Calculated properties

[HSE] β-Si3N4 (P63/m), P on Si's site next to a vacancy of N, charge -1, spin 1/2, on the N site with 3 Si at a mean 1.74 Å, about C1 symmetry, nucleus: Si with 4 N at 1.71 to 1.74 Å, 3.03 Å from the atom with the most spin (remark: this charge is never the stable one): atomic spin population (Voronoi partitioning) = 0.011 electrons, integrated s spin density inside the atomic PAW sphere = 0.003 electrons, N_p↑ − N_p↓ in the atom's PAW sphere = 0.005 electrons, d contribution to the site's PAW-sphere spin magnetisation = 0.001 electrons
[DD-PBE0 on HSE06 geometries] 4H-SiC (P63mc), vacancy of C next to a vacancy of C, 4H polytype, charge +1, spin 1/2, on the hexagonal site of C and the quasi-cubic site of C, about Cs symmetry, nucleus: Si with 3 C at 1.87 to 1.91 Å and 1 Si at 2.62 Å, with the most spin, mean of 2 alike: atomic spin population (Voronoi partitioning) = 0.226 electrons